Simulation summary

Formula  Symmetry  Theory  Calculated band gap E_g [eV]
AgCd2AlS4  I-42m  r²SCANh  2.46
orthorhombic MoCoB₂  No. 62  r2SCAN  0.00